Calculated properties

| Formula | Symmetry | Functional | E_mix (ref. MgZnCl4 and MgZnBr4, both C2/m) [meV/atom] |
|---|---|---|---|
| ordered Mg0.5Zn0.5Br0.75Cl1.25 | P1 | DFT (LDA) | 9.138 |